Simulation summary

Task: estimate the r²SCAN result for cubic TiIrP (F-43m).
Answer: E_form -1.06 eV per atom

Task: estimate the r²SCAN result for GaMo3N5 (P31m).
Answer: E_form -0.47 eV per atom